{"compound": "rutile-phase TiO2 doped substitutionally with 1 Sc in place of Ti and interstitially with 1 H per 16 formula units", "system": "lowest arrangement found, stress-free, space group P1, the ideal rutile cell's axes a ≤ b", "method": "PBEsol", "remark": "not checked against measurements; the rutile cell can't hold a distortion that may lower it", "lattice constant a [Å]": 4.576, "lattice constant b [Å]": 4.652, "lattice constant c [Å]": 2.960, "volume per formula unit [Å³]": 31.50, "largest deviation of a cell angle from 90° [degrees]": 0.7}
{"compound": "bixbyite In2O3", "space_group": "No. 206", "system": "rhodium at the indium position, on the 8a site with 6 O neighbours at a mean 2.18 Å", "method": "G₀W₀@r2SCAN + r2SCAN relaxation energies", "remark": "less sure for a partly filled d or f shell; the host's gap may be too narrow; a doubtful quasiparticle; not converged with the cell's size; not checked against measurements", "transition level above valence band (+1/0) [eV]": 1.74}
{"compound": "gaseous Cr(acac)3", "system": "from the crystal with space group P21/c, 4 formula units per primitive cell", "method": "r2SCAN on an unrelaxed geometry taken from a crystal", "energy of the S = 1/2 state relative to the S = 3/2 state [kJ/mol]": 107, "energy of the S = 5/2 state relative to the S = 3/2 state [kJ/mol]": 311}
{"compound": "pristine copper (111) surface", "system": "one impact of a neutral 5 eV F atom, incident along the normal, aimed at a point 0.1 Å from the highest Cu atom, on a line that passes 0.10 Å from Cu at the top and 1.36 Å from Cu 2.1 Å below the top, slab at 0 K, depths below the host's highest atom, negative above it", "method": "r2SCAN molecular dynamics", "remark": "the total energy wasn't well conserved; one trajectory, not a mean", "kinetic energy of the slab (at 1.1 fs) [eV]": 0.00, "kinetic energy of the slab (at 8.4 fs) [eV]": 0.01, "kinetic energy of the slab (at 15.2 fs) [eV]": 0.00, "kinetic energy of the slab (at 20.1 fs) [eV]": 1.30, "kinetic energy of the slab (at 29.2 fs) [eV]": 4.90, "kinetic energy of the slab (at 40.9 fs) [eV]": 2.53}
{"compound": "Al(NMe2)3 adsorbed on hydroxylated α-Al2O3(0001), with 15.3 bridging OH per nm²", "system": "coverage 0.73 per nm², intact", "method": "HSE06-D3//r2SCAN+rVV10", "remark": "not checked against measurements; counts from the monomer, though the vapour can be largely dimers", "adsorption energy (negative if bound) [eV]": -2.01}
{"compound": "amorphous In-Ga-Zn oxide (In:Ga:Zn = 1:1:4)", "system": "O atom (bonded to 1 Ga and 2 Zn at 1.79 to 1.96 Å), defect-free, quenched sample 4", "method": "r2SCAN", "remark": "such values missed their lab check; a learned potential made the glass", "quadrupole coupling C_Q of ¹⁷O [MHz]": 4.33, "field-gradient asymmetry η": 0.30}
{"compound": "zinc- and titanium-codoped wurtzite AlN, with 25% and 25% of cation sites occupied, respectively", "system": "stress-free, one quasi-random Al24Zn12Ti12N48 cell, single domain", "method": "r2SCAN", "remark": "not checked against measurements", "elastic constant C11 [GPa]": 310, "elastic constant C12 [GPa]": 138, "elastic constant C13 [GPa]": 124, "elastic constant C33 [GPa]": 269, "elastic constant C44 [GPa]": 87}
{"compound": "Sc-doped wurtzite GaN with Sc on 25% of cation sites", "system": "(0001) film at +1% biaxial strain, one quasi-random Ga36Sc12N48 cell, single domain", "method": "r2SCAN", "remark": "not checked against measurements", "piezoelectric constant e33 [C/m²]": 1.71, "piezoelectric constant e31 [C/m²]": -0.43, "piezoelectric constant e15 [C/m²]": -0.19, "piezoelectric constant e31,f of a clamped film [C/m²]": -1.20}
{"compound": "rutile TiO2 supercell (8 formula units) with 5 Sn substituting for Ti", "system": "one quasi-random cell, stress-free", "method": "PBEsol", "remark": "not checked against measurements", "energy relative to 0.375 rutile TiO2 + 0.625 rutile SnO2 [meV per formula unit]": 81.4}
{"compound": "ScRuP", "space_group": "No. 189", "system": "r2SCAN structure", "method": "r2SCAN + spin-orbit coupling + Boltzmann transport with a constant relaxation time", "remark": "the same calculation in r2SCAN missed its lab check on Hall coefficients for a constant mean free path; so anisotropic that a polycrystal's value can lie far from the mean", "ordinary weak-field Hall coefficient at 295 K (negative if electron-like) (field along a) [×10⁻¹⁰ m³/C]": -0.047, "ordinary weak-field Hall coefficient at 295 K (negative if electron-like) (field along c) [×10⁻¹⁰ m³/C]": 41.3, "ordinary weak-field Hall coefficient at 295 K (negative if electron-like) (averaged over directions) [×10⁻¹⁰ m³/C]": 13.7}
{"compound": "amorphous In-Ga mixed oxide with a molar In-to-Ga ratio of 1:1", "system": "In atom (bonded to 6 O at 2.17 to 2.30 Å), defect-free, quenched sample 2", "method": "r2SCAN", "remark": "such values missed their lab check, which had only other elements; a learned potential made the glass", "quadrupole coupling C_Q of ¹¹⁵In [MHz]": 190, "field-gradient asymmetry η": 0.35}
{"compound": "trimethylsilylated α-cristobalite SiO2(101) with 2.4 OSiMe3 and 2.4 OH per nm²", "system": "etch step (*O)Si(CH3)3 + HF(g) → (*O)SiF(CH3)2 + CH4(g) (HF replacing CH3), 1.63 nm² cell", "method": "rev-vdW-DF2//r2SCAN+rVV10", "remark": "r2SCAN+rVV10 missed its lab check on barriers", "activation barrier (from the adsorbed state) [eV]": 1.57, "transition-state energy (relative to the separated reactants) [eV]": 1.22, "reverse barrier (from the adsorbed products) [eV]": 3.06}
{"compound": "amorphous HfO2 on an amorphous InGa3Zn2O8 substrate", "system": "Hf atom (bonded to 6 O at 2.02 to 2.29 Å; 2.2 Å from the defect's centre; 5.0 Å into the amorphous HfO2 from the interface) at an O vacancy (charge +2; 5.8 Å into the amorphous HfO2 from the interface) in a stack", "method": "PBEsol ΔSCF on HSE06 geometries", "remark": "atoms' shifts narrowly missed their lab check; one small model of the interface; the frozen core made Hf's shifts 21% too large in test molecules", "core-level Hf 4f binding-energy shift (relative to the mean line inside the amorphous HfO2 without the defect) [eV]": 0.15, "initial-state part of the Hf 4f shift (relative to the mean line inside the amorphous HfO2 without the defect) [eV]": 0.13, "final-state (screening) part of the Hf 4f shift (relative to the mean line inside the amorphous HfO2 without the defect) [eV]": 0.02}
{"compound": "gas-phase formation of AlH(CH3)2 and AlH2(CH3) from Al(CH3)3 and AlH3 via ligand exchange", "method": "r2SCAN-D4//ωB97X-D3(BJ)", "remark": "not checked against measurements", "reaction enthalpy at 298 K [kJ/mol]": -1.2}
{"compound": "bare (110) face of RuAl", "system": "surface Al atom (bonded to 6 Ru and 3 Al, and to Cl of the adsorbate; level with the adsorbate-free surface's top heavy atom) beside reacted SiMe3Cl (split into C2H6Si (on Ru), CH3 (on Ru) and Cl (on Al and Ru)), coverage 1.00 per nm²", "method": "RPBE ΔSCF on r2SCAN+rVV10 geometries", "remark": "its lab check passed, but had no case like this; its calibration, in a metal, may not carry over; other products may be lower", "core-level Al 2p3/2 binding energy (from the Fermi level, calibrated to one measured line) [eV]": 72.30}
{"compound": "non-crystalline In–Ga–Zn oxide with [In]:[Ga]:[Zn] = 1:3:2", "system": "O atom (bonded to 2 Ga and 1 Zn at 1.82 to 2.00 Å) (the lower in coupling of 2 such), defect-free, quenched sample 1", "method": "HSE06 on r2SCAN geometries", "remark": "such values missed their lab check; a learned potential made the glass", "quadrupole coupling C_Q of ¹⁷O [MHz]": 4.54}
{"compound": "gas-phase dissociation SeHMe → SeH + CH3", "method": "ωB97M-V//ωB97X-D3(BJ)", "remark": "not checked against measurements", "bond dissociation energy at 0 K [eV]": 2.62}
{"compound": "L12 TiPd3", "space_group": "No. 221", "system": "r2SCAN structure", "method": "LAK", "ballistic conductance per area (across the (001) plane) [×10¹⁵ S/m²]": 0.250, "ballistic conductance per area (across the (110) plane) [×10¹⁵ S/m²]": 0.253, "ballistic conductance per area (across the (111) plane) [×10¹⁵ S/m²]": 0.252}
{"compound": "tetragonal (P42/nmc) Hf0.5Zr0.5O2 with Gd on 12.5% of the cation sites, Ce on 6.25% of the cation sites and compensating vacancies on 3.12% of the O sites", "system": "stress-free, one quasi-random Hf13Zr13Gd4Ce2O62 cell", "method": "r2SCAN+rVV10", "remark": "the tetragonal cell is distorted, and is tetragonal only on average; nearer to cubic than to tetragonal", "effective coordination number of Ce": 7.1, "mean bond length of Ce [Å]": 2.298, "effective coordination number of O": 3.5, "mean bond length of O [Å]": 2.176}
{"compound": "lone Sb atom on substrate-free pristine single-layer graphene", "method": "HSE06+rVV10 on r2SCAN+rVV10 geometries", "remark": "not checked against measurements; assumes that the spin changes freely", "barrier to pass through the sheet from where it lands [eV]": 11.94}
{"compound": "RhAl", "space_group": "No. 221", "system": "unsupported (100) film with a thickness of 1.94 nm, made, 13 atomic layers, both faces Al-terminated", "method": "r2SCAN", "remark": "this method missed its lab check on elements' work functions; magnetic here, unlike the bulk, perhaps spuriously", "work function [eV]": 4.07}
{"compound": "the gas-phase dissociative ionization e⁻ + RhO(OH)2 → RhO(OH)⁺ + OH + 2 e⁻", "method": "B2GP-PLYP-D3(BJ)//ωB97X-D3(BJ)", "remark": "not checked against measurements; spin-contaminated", "thermochemical threshold energy at 0 K [eV]": 12.75}
{"compound": "CH3CCH3 adsorbate on γ-phase TiAl(110) with Al termination", "method": "r2SCAN+rVV10//rev-vdW-DF2", "remark": "the same calculation in rev-vdW-DF2 missed its lab check; the slab's lower magnetic state isn't used", "formation energy (against CH4(g) and H2(g)) [eV]": 2.89}
{"compound": "amorphous In-Zn mixed oxide with a molar In-to-Zn ratio of 1:3", "system": "mean spectrum of 8 random O atoms, defect-free, quenched sample 3, 1 eV broadening, energy scale calibrated to ZnO's measured peak", "method": "LAK with a full core hole on r2SCAN geometries", "remark": "such values missed their lab check; a learned potential made the glass", "onset of the O K-edge absorption (where the cross-section reaches 0.25 Mb) [eV]": 531.79, "centroid of the O K-edge absorption (over 528 to 548 eV) [eV]": 538.43, "peak energy of the O K-edge absorption (the only peak) [eV]": 534.7}